vdW-DF3-opt2 gives chalcopyrite CuGaS₂ a formation energy of -0.67 eV atom⁻¹.
LC-ωPBE gives HgZn₂SeTe₂ [P3m1, #156] a computed minimum direct energy gap of 5.125 eV.